Calculated properties

crystal, space group, theory, net moment [μB per atom]
Rb2MnSc2Te6, "C2/m, No. 12", r2SCAN+rVV10, 0.28
CaCr2O4, Cmcm, r2SCAN+U, 0.00